{"formula": "BiPtTe", "sg": "P213", "xc": "r²SCAN", "calculated Eg [eV]": 0.00, "expt.": "BiPtTe (pyrite type): band gap = 0 eV (a metal, no gap)"}